First-principles data

According to DFT (r2SCAN), trigonal Ca3Al3Si2NbO14 (P321) has a calculated lowest direct bandgap of 4.539 eV. At the evGW@r2SCAN level, orthorhombic CdTeMoO6 (P2_12_12) shows a calculated lowest direct bandgap of 5.535 eV. In experiments on CdTeMoO6 (tetragonal, P-421m), the band gap is 3.59 eV. At the hybrid DFT (HSE06) level, chalcopyrite CdSiAs2 shows a calculated lowest direct bandgap of 1.478 eV. In experiments on it, the band gap is 1.55 eV (chalcopyrite). According to DFT (LDA), orthorhombic Ba5SrTi4O14 (Amm2) (at 4.5 GPa) has a calculated lowest direct bandgap of 1.895 eV. At the DFT (LDA) level, tetragonal Cu2MgGeSe4 (I-4) shows a calculated lowest direct bandgap of 0.225 eV. At the TASK level, monoclinic SrMgO4 (C2) shows a calculated lowest direct bandgap of 4.854 eV. At the r2SCAN0 level, trigonal MgBeCd2Te4 (P3m1) shows a calculated lowest direct bandgap of 3.063 eV. According to HSE06+D3, monoclinic C6H7N3OS (P2_1/c) (at 2 GPa) has a calculated lowest direct bandgap of 3.254 eV. At the hybrid DFT (HSE06) level, ZnO2 (Pa-3) (+3% uniaxial strain along [111]) shows a calculated lowest direct bandgap of 4.504 eV, a strain-induced change in total energy of 5.145 meV per atom and a longitudinal stress in uniaxial tension (+) or compression (−) of 6.039 GPa. At the DFT (PBEsol) level, cubic ordered CuI0.75Cl0.25 (P-43m) (-1.5% biaxial strain in the (001) plane) shows a calculated lowest direct bandgap of 0.892 eV. According to HSEsol, zinc-blende MgSe (F-43m) has a calculated lowest direct bandgap of 3.524 eV. Experimentally, MgSe (F-43m) has a band gap of 4.05 eV (zinc blende, 300 K). According to PBE0, monoclinic TiZr2S5Se (Cm) (-2.25% biaxial strain in the (001) plane, other dimensions held) has a calculated lowest direct bandgap of 1.920 eV and a median photon energy of the optical transitions of 5.003 eV. According to hybrid DFT (HSE06), stannite BeCu2SnSe4 (I-42m) has a calculated lowest direct bandgap of 0.619 eV. According to hybrid DFT (HSE06), Ca2Cu2ZnO2S2 (I4/mmm) has a calculated lowest direct bandgap of 2.556 eV. At the revM11 level, Rb2MgZn2S4 (C2/m) shows a calculated lowest direct bandgap of 8.583 eV. At the DFT (PBEsol) level, monoclinic In7GaAs4P4 (Pm) (remark: doubtful: the gap is so narrow that the bands may be crossed or inverted) shows a calculated lowest direct bandgap of 0.016 eV.